DFT results

CdI2-type rhodium ditelluride, (0001)-oriented surface | r²SCAN+D4 | surface energy σ 0.4 J/m^2
Bi4GeSe7 in P-3m1, (10-12) surface | r²SCAN+rVV10 | surface energy σ 0.5 J/m^2
MnFeGa in Pnma, (013)-oriented surface | DFT-r2SCAN | surface energy σ 1.8 J/m^2
Fe5Ge in P-3m1, (01-12)-oriented surface | DFT-r2SCAN | surface energy σ 2.1 J/m^2